With binary-encounter-Bethe (BEB) theory on G0W0 levels//ωB97X-D3(BJ), we obtain for gaseous InBr3 (name: indium tribromide) (remark: not checked against measurements) a total electron impact ionisation cross-section at 12 eV of 0.633 Å², a total electron impact ionisation cross-section at 15 eV of 3.51 Å², a total electron impact ionisation cross-section at 20 eV of 7.69 Å², a total electron impact ionisation cross-section at 30 eV of 12.5 Å², a total electron impact ionisation cross-section at 50 eV of 15.9 Å² and a total electron impact ionisation cross-section at 70 eV of 16.2 Å².

With binary-encounter-Bethe (BEB) theory on G0W0 levels//ωB97X-D3(BJ), we obtain for gaseous GeH3Me (name: methylgermane) (remark: not checked against measurements) a total electron impact ionisation cross-section at 12 eV of 0.0573 Å², a total electron impact ionisation cross-section at 15 eV of 1.14 Å², a total electron impact ionisation cross-section at 20 eV of 3.24 Å², a total electron impact ionisation cross-section at 30 eV of 6.02 Å², a total electron impact ionisation cross-section at 50 eV of 7.85 Å² and a total electron impact ionisation cross-section at 70 eV of 8.01 Å².

With binary-encounter-Bethe (BEB) theory on G0W0 levels//ωB97X-D3(BJ), we obtain for gaseous n-C5H12 (name: pentane) (remark: not checked against measurements) a total electron impact ionisation cross-section at 12 eV of 0.0668 Å², a total electron impact ionisation cross-section at 15 eV of 1.49 Å², a total electron impact ionisation cross-section at 20 eV of 4.94 Å², a total electron impact ionisation cross-section at 30 eV of 10.1 Å², a total electron impact ionisation cross-section at 50 eV of 14.2 Å² and a total electron impact ionisation cross-section at 70 eV of 15.0 Å².

With binary-encounter-Bethe (BEB) theory on G0W0 levels//ωB97X-D3(BJ), we obtain for gaseous CoF2 (name: cobalt difluoride) (remark: not checked against measurements) a total electron impact ionisation cross-section at 12 eV of 0.00505 Å², a total electron impact ionisation cross-section at 15 eV of 0.198 Å², a total electron impact ionisation cross-section at 20 eV of 1.24 Å², a total electron impact ionisation cross-section at 30 eV of 2.92 Å², a total electron impact ionisation cross-section at 50 eV of 4.69 Å² and a total electron impact ionisation cross-section at 70 eV of 5.46 Å².

Calculations on gaseous GeF(NH2) (name: amidofluorogermanium) with binary-encounter-Bethe (BEB) theory on G0W0 levels//ωB97X-D3(BJ) (remark: not checked against measurements) yield a total electron impact ionisation cross-section at 12 eV of 0.323 Å², a total electron impact ionisation cross-section at 15 eV of 1.04 Å², a total electron impact ionisation cross-section at 20 eV of 2.53 Å², a total electron impact ionisation cross-section at 30 eV of 4.75 Å², a total electron impact ionisation cross-section at 50 eV of 6.66 Å² and a total electron impact ionisation cross-section at 70 eV of 7.15 Å².

Calculations on gaseous PtOBr (name: bromooxoplatinum) with binary-encounter-Bethe (BEB) theory on G0W0 levels//ωB97X-D3(BJ) (remark: not checked against measurements; a ground state's spin is unsure; spin-contaminated) yield a total electron impact ionisation cross-section at 12 eV of 0.399 Å², a total electron impact ionisation cross-section at 15 eV of 1.89 Å², a total electron impact ionisation cross-section at 20 eV of 4.51 Å², a total electron impact ionisation cross-section at 30 eV of 7.94 Å², a total electron impact ionisation cross-section at 50 eV of 10.7 Å² and a total electron impact ionisation cross-section at 70 eV of 11.3 Å².

Calculations on gaseous SbH2Cl (name: chlorodihydridoantimony) with binary-encounter-Bethe (BEB) theory on G0W0 levels//ωB97X-D3(BJ) (remark: not checked against measurements) yield a total electron impact ionisation cross-section at 12 eV of 0.448 Å², a total electron impact ionisation cross-section at 15 eV of 1.98 Å², a total electron impact ionisation cross-section at 20 eV of 4.38 Å², a total electron impact ionisation cross-section at 30 eV of 7.31 Å², a total electron impact ionisation cross-section at 50 eV of 9.09 Å² and a total electron impact ionisation cross-section at 70 eV of 9.09 Å².

With binary-encounter-Bethe (BEB) theory on G0W0 levels//ωB97X-D3(BJ), we obtain for gaseous NiCl2(OMe2) (name: dichloro(dimethyl ether)nickel) (remark: not checked against measurements) a total electron impact ionisation cross-section at 12 eV of 0.403 Å², a total electron impact ionisation cross-section at 15 eV of 2.21 Å², a total electron impact ionisation cross-section at 20 eV of 5.60 Å², a total electron impact ionisation cross-section at 30 eV of 10.8 Å², a total electron impact ionisation cross-section at 50 eV of 15.5 Å² and a total electron impact ionisation cross-section at 70 eV of 16.9 Å².

With binary-encounter-Bethe (BEB) theory on G0W0 levels//ωB97X-D3(BJ), we obtain for gaseous Ge(CH2tBu)Cl3 (name: trichloro(neopentyl)germane) (remark: not checked against measurements) a total electron impact ionisation cross-section at 12 eV of 0.207 Å², a total electron impact ionisation cross-section at 15 eV of 3.13 Å², a total electron impact ionisation cross-section at 20 eV of 9.67 Å², a total electron impact ionisation cross-section at 30 eV of 18.9 Å², a total electron impact ionisation cross-section at 50 eV of 26.1 Å² and a total electron impact ionisation cross-section at 70 eV of 27.3 Å².

Calculations on gaseous Ta(tBu)Cl4 (name: (tert-butyl)tetrachlorotantalum) with binary-encounter-Bethe (BEB) theory on G0W0 levels//ωB97X-D3(BJ) (remark: not checked against measurements) yield a total electron impact ionisation cross-section at 12 eV of 0.536 Å², a total electron impact ionisation cross-section at 15 eV of 4.03 Å², a total electron impact ionisation cross-section at 20 eV of 11.4 Å², a total electron impact ionisation cross-section at 30 eV of 21.2 Å², a total electron impact ionisation cross-section at 50 eV of 28.7 Å² and a total electron impact ionisation cross-section at 70 eV of 29.9 Å².

Calculations on gaseous MnBr2 (name: manganese dibromide) with binary-encounter-Bethe (BEB) theory on G0W0 levels//ωB97X-D3(BJ) (remark: not checked against measurements) yield a total electron impact ionisation cross-section at 12 eV of 0.632 Å², a total electron impact ionisation cross-section at 15 eV of 2.75 Å², a total electron impact ionisation cross-section at 20 eV of 5.74 Å², a total electron impact ionisation cross-section at 30 eV of 9.26 Å², a total electron impact ionisation cross-section at 50 eV of 11.6 Å² and a total electron impact ionisation cross-section at 70 eV of 11.9 Å².

With binary-encounter-Bethe (BEB) theory on G0W0 levels//ωB97X-D3(BJ), we obtain for gaseous HfCl4(PH3) (name: tetrachloro(phosphine)hafnium) (remark: not checked against measurements) a total electron impact ionisation cross-section at 12 eV of 0.296 Å², a total electron impact ionisation cross-section at 15 eV of 3.31 Å², a total electron impact ionisation cross-section at 20 eV of 9.14 Å², a total electron impact ionisation cross-section at 30 eV of 16.5 Å², a total electron impact ionisation cross-section at 50 eV of 21.9 Å² and a total electron impact ionisation cross-section at 70 eV of 22.6 Å².

With binary-encounter-Bethe (BEB) theory on Hartree-Fock orbitals with an ωB97M-V threshold, we obtain for gaseous MoO3 (name: molybdenum trioxide) (remark: not checked against measurements) a total electron impact ionisation cross-section at 12 eV of 0.0584 Å², a total electron impact ionisation cross-section at 15 eV of 0.600 Å² and a total electron impact ionisation cross-section at 20 eV of 2.09 Å².